[the Boltzmann equation for a metal (on r2SCAN's electron-phonon coupling, with PBEsol's spin-orbit correction)] Te4 Ti1 Zr1 [P2/m]: τ_Drude (300 K, r2SCAN, SOC-corrected where applicable) = 8.9 fs, ρ_max/ρ_min over crystal directions = 7.73, phonon-limited electrical resistivity at room temperature in the lowest-resistivity direction = 129.09 μΩ cm